Simulation summary

rhombohedral BaGdO3 (R-3c); DFT-PBEsol; density of states within about 0.2 eV of the Fermi level: 0.339 states/eV per atom; spin polarisation near the Fermi level: 99.83 %; largest spin moment on one atom: 6.536 μB
triclinic AlSeO4F (P-1), neutral fluorine vacancy defect (Vac(F)), 28-site supercell; DFT (LDA) (remark: doubtful: the cell, or its vacuum, may be too small for this result); largest spin moment on one atom: 0.256 μB
monoclinic Y6C2NTe3 (C2/m); PET-OMAD-S (machine-learned potential); lowest optical phonon at the zone centre (negative if imaginary): 89.63 cm⁻¹
CaRuCuSi2, (100) thin film, thickness of about 8 Å, with substitution of the outermost Ca by La; DFT-HSE06 (remark: doubtful); density of states within about 0.2 eV of the Fermi level: 0.318 states/eV per atom
TiRu5Al4 (P4/mmm), (110) surface, 8.5 Å film; DFT-r2SCAN; mean distance to the nearest neighbour: 2.566 Å; distance between the film's outermost nuclei: 6.402 Å; shortest distance between two atoms: 2.545 Å
cubic Ba2HfNbO6 (Fm-3m); rMS-RPBEl; energy of formation: -2.9 eV/atom
hexagonal MoPt3 (P63/mmc); MACE-MPA-0 (machine-learned potential); elastic constant C44: 88.88 GPa; Poisson's ratio (Hill average): 0.322; longitudinal speed of sound in a polycrystal: 4.723 km/s; transverse speed of sound in a polycrystal: 2.419 km/s; elastic Debye temperature: 325.4 K
hexagonal titanium orthosilicate (P63mc); LAK; mean electron mass: 2.99 m_e
rhombohedral Sn2Si4CGe5 (R3); BEEF-vdW (remark: doubtful: it includes the strain energy of another functional's geometry); energy of formation: 0.3 eV/atom
GeSbTe (Pnna), sheet, 1 layer; rev-vdW-DF2; hole mass (harmonic mean over directions): 0.610 m_e
Ga2SSe2 (I41md), Ge substituting for Ga, 1 in 12; PBEsol+D3(BJ) (remark: doubtful); net spin moment of the cell: 0.333 μB; largest spin moment on one atom: 0.056 μB
half-Heusler TiNiGe; rVV10 (remark: doubtful: it includes the strain energy of another functional's geometry); energy of formation: -0.6 eV/atom
(100)-oriented trirutile nickel antimonate surface, 7.0-Å-thick slab; DFT-PBEsol; electron affinity: 6.4 eV
hexagonal Sc2Se (P63/mmc), sulfur at the selenium position (S(Se)), 1-in-8 replacement; DFT-PBEsol; substitution energy: -0.6 eV
monoclinic K2CaSnO4 (P2/m), neutral calcium-on-potassium antisite (Ca(K)) (site 2 of 2), 32-site supercell; DFT-r2SCAN; mean outward shift of the defect site's first shell of neighbours: -0.175 Å; largest shift of a host atom: 0.204 Å
(010)-oriented orthorhombic HfSiC2 surface (Pmc21), 18.6-Å-thick slab; DFT-r2SCAN; surface energy: 2.2 J/m2
La3LuO6 (Cm); DFT-PBEsol (remark: doubtful); hole mass (harmonic mean over directions): 2.666 m_e
tetragonal Sr3Hf3HO8 (I4/mcm), intermediate defect pair; DFT (LDA); largest spin moment on one atom: 0.000 μB
tetragonal Mn2FeCoAl2 (P4mm); DFT-r2SCAN (remark: doubtful: the cell isn't fully relaxed); calculated band gap: 0.0 eV
tetragonal MgIn2Bi (P4/mmm); DFT (LDA) (remark: doubtful); density of states within about 0.4 eV of the Fermi level: 0.435 states/eV per atom
(010)-oriented monoclinic K2HgTe2 surface (C2/m), 14.1-Å-thick slab; DFT-HSE06; ionization energy: 5.2 eV
Mg2Cd2ZnTe5 (Cm), Sb substituting for Te (site 1 of 5), 1 in 15; MVS; largest spin moment on one atom: 0.265 μB
(100)-oriented tetragonal V8Ni surface (I4/mmm), 13.0-Å-thick slab; DFT-PBEsol; spin polarisation near the Fermi level: 24.65 %; largest spin moment on one atom: 1.256 μB
(110)-oriented tetragonal SrCa2Au3 surface (P4/mmm), 7.7-Å-thick slab; DFT-PBEsol; surface energy: 0.7 J/m2